When isolated Cd atom on free-standing monolayer octahedral (1T) PtSe2 with one Pt site vacant is calculated with HSE06+rVV10 on r2SCAN+rVV10 geometries (remark: the same calculation in r2SCAN+rVV10 missed its lab check; may not be converged), the energy relative to the free atom (at the transition state for passing through) is -0.45 eV and the energy relative to an adatom on the pristine sheet (at the transition state for passing through) is -0.19 eV.

We ran r2SCAN+rVV10 on a lone N atom on free-standing monolayer h-BN with a four-atom defect hole consisting of one B site and its three neighbouring sites (remark: not checked against measurements; roughly relaxed, and needn't be a minimum or a saddle) and found that its energy relative to the free atom (held at the neck of the widest channel) is 1.25 eV.